DFT results

At the PBEsol ΔSCF on r2SCAN+rVV10 geometries level, an O atom (bonded to H and C; accepting an H bond from O, donating an H bond to O) of intact adsorbed hexafluoroacetylacetone (enol) on hydroxylated (001) face of monoclinic-phase HfO2 bearing 7.6 bridging OH groups per square nanometer (coverage 0.95 per nm²) (remark: not checked against measurements; at best metastable, as a reacted form is lower) shows an O 1s CLS relative to the O bonded to H and C in gas-phase hexafluoroacetylacetone (Hhfac) of -1.87 eV. According to RPBE//r2SCAN+rVV10, the ligand transfer F* + CH3OH → OCH3* + HF, which hands OCH3 to a top Si atom (originally bonded to 3 O and 1 F) on α-cristobalite SiO2(101) with 4.9 × 10¹⁴ F atoms per cm² (1.63 nm² cell) (remark: not checked against measurements) has an E_ads of the reactant prior to reaction (more negative = stronger binding) of 0.11 eV, an E_rxn, isolated reactants to isolated products of 0.43 eV, an energy of reaction from the isolated reactants to the adsorbed products, without desorption of 0.40 eV and an E_des of the gaseous product of 0.02 eV.